DFT results

compound & space group & system & functional & remark & result & experiment \\
\hline
Hf2Ti2Al3 & Cmmm & Zr substituting for Hf, 1 in 8 & r²SCAN & - & lattice constant a 5.254 Å; lattice constant b 9.094 Å; lattice constant c 5.162 Å; mean distance from the doped site to its 15 nearest neighbours 3.115 Å; change in volume per atom 0.284 % & - \\
rhombohedral trinickel carbide & - & - & r²SCAN & - & lattice constant a 4.552 Å; lattice constant c 12.81 Å & a = 4.583, c = 12.99 Å (trigonal) \\
cubic vanadium metal & #229 & Co$_{V}$, 3.12% Co & r²SCAN & - & lattice constant a 2.972 Å; mean distance from the doped site to its 8 nearest neighbours 2.550 Å; change in volume per atom -1.030 % & - \\
tetragonal HfTiFe$_2$Ir$_2$Ga$_2$ & #115 & Si$_{Ga}$ (site 1 of 2), 1 in 8 & r²SCAN & doubtful & lattice constant a 4.279 Å; lattice constant c 6.098 Å; mean distance from the doped site to its 8 nearest neighbours 2.610 Å; change in volume per atom 0.621 % & - \\